Crystal; Case; Theory; Remark; out-of-plane IR intensity per cell [km/mol]
SiO2(101) (α-cristobalite, 4.9 single silanols/nm²); band of the Si-H stretch of SiH2 bonded to N and O (2 modes per cell) at the reacting site after the step O-SiMe3* + SiH2(NEt2)2 → O-SiH2(NEt2)* + SiMe3(NEt2) (earlier: SiMe3(NMe2) binds at O-H and loses NMe2 as HNMe2), lateral cell size 1.6 nm²; DFT-PBEsol; "not checked against measurements; the product may have lower forms"; 28